Calculated properties

Formula  Functional  Adatom–Cu bond length (shortest) at the most stable site [Å]  z<sub>ad</sub> − z<sub>top</sub>(clean) at the lowest-energy site [Å]  Bader charge q in the most favorable site [e]  Adatom local spin magnetic moment, magnitude, by Hirshfeld analysis at the energetically most favorable site [Bohr magnetons]
single ruthenium atom on the (100) face of copper  r2SCAN+rVV10  2.44  1.62  -0.03  2.25